DFT results

* Ba2Ag2S3O (space group Fmmm): DFT-HSE06 bulk elastic modulus 56 GPa
* YScGa (space group P4/nmm): HSEsol bulk elastic modulus 70 GPa